r²SCAN+rVV10 predicts that K12Hg2AsTe5 (R-3m) has a magnetization M of 0.00 μB/atom.

r²SCAN+rVV10 predicts that La4AgTe12 (Cm) has a magnetization M of 0.00 μB/atom.

r2SCAN meta-GGA predicts that Pd6B (Fddd, No. 70) has a magnetization M of 0.00 μB/atom.

r²SCAN+U predicts that Fe6LaCaBa4O16 (P1, No. 1) (remark: the magnetic order is undecided) has a magnetization M of 0.00 μB/atom.

r²SCAN+rVV10 gives Re2HfN6 (C2/m, No. 12) a magnetization M of 0.00 μB/atom.

r²SCAN+rVV10 predicts that Gd3NSe3 (Pnma, No. 62) (remark: the magnetic order is undecided) has a magnetization M of 1.00 μB/atom.

r2SCAN meta-GGA predicts that AlGa3N4 (Cm, No. 8) has a magnetization M of 0.00 μB/atom.

r2SCAN meta-GGA predicts that NaGd2Os5Si5 (P4/nmm) (remark: the magnetic order is undecided) has a magnetization M of 1.11 μB/atom.

r2SCAN meta-GGA gives MnIn30HfO48 (R-3) (remark: the magnetic order is undecided) a magnetization M of 0.06 μB/atom.

r2SCAN meta-GGA gives K5Tl(CN2)3 (P1) a magnetization M of 0.00 μB/atom.

r²SCAN+rVV10 gives Nb3CsO6 (R-3, No. 148) a magnetization M of 0.00 μB/atom.

r2SCAN meta-GGA gives V2CN (P6_3/mmc, No. 194) (remark: the magnetic order is undecided) a magnetization M of 0.18 μB/atom.

r2SCAN meta-GGA gives Tl2ZnHf4C2 (R3m, No. 160) a magnetization M of 0.00 μB/atom.

r²SCANh predicts that MoO3 (P6_3/m, No. 176) has a magnetization M of 0.00 μB/atom.

r²SCAN+rVV10 predicts that Hg3MgSe4 (P-43m, No. 215) has a magnetization M of 0.00 μB/atom.

HSEsol predicts that Sr2LiSiF (Pmma, No. 51) has a magnetization M of 0.00 μB/atom.

r2SCAN meta-GGA gives ZnIr2Co (P-6m2, No. 187) a magnetization M of 0.72 μB/atom.

r²SCAN+rVV10 predicts that SnMgTe2 (P-3m1, No. 164) has a magnetization M of 0.00 μB/atom.

r²SCAN+rVV10 gives Al4Ga2As6H (P1, No. 1) a magnetization M of 0.00 μB/atom.

r2SCAN meta-GGA gives Ta2TiC2 (R-3m, No. 166) a magnetization M of 0.00 μB/atom.

r²SCAN+rVV10 predicts that HgZnTe2 (I-42d) has a magnetization M of 0.00 μB/atom.

r2SCAN meta-GGA predicts that Hf2Bi (P4/nmm) has a magnetization M of 0.00 μB/atom.

r2SCAN meta-GGA predicts that Mo2KO5 (C2/m, No. 12) has a magnetization M of 0.00 μB/atom.

r2SCAN meta-GGA gives W2MoGeSi5 (Cmmm) a magnetization M of 0.00 μB/atom.

r2SCAN meta-GGA predicts that hexagonal NiMg2 has a magnetization M of 0.00 μB/atom.

r2SCAN meta-GGA predicts that AlCuLaLi (F-43m, No. 216) has a magnetization M of 0.00 μB/atom.

r²SCAN+rVV10 predicts that HfMoCo2Si2 (P21/m) (remark: the magnetic order is undecided) has a magnetization M of 0.00 μB/atom.

r2SCAN meta-GGA predicts that Ti31S32 (Cm, No. 8) has a magnetization M of 0.00 μB/atom.

r²SCANh predicts that DyNaO2 (I4_1/amd, No. 141) (remark: 4f moments left out) has a magnetization M of 0.00 μB/atom.

HSE06 hybrid DFT gives Ca3SiO (R-3m, No. 166) a magnetization M of 0.00 μB/atom.

r2SCAN meta-GGA predicts that Sc2CuSr2BaNaO5Te2 (Cmme, No. 67) has a magnetization M of 0.00 μB/atom.

r2SCAN meta-GGA predicts that TaSc3O7 (C222_1, No. 20) has a magnetization M of 0.00 μB/atom.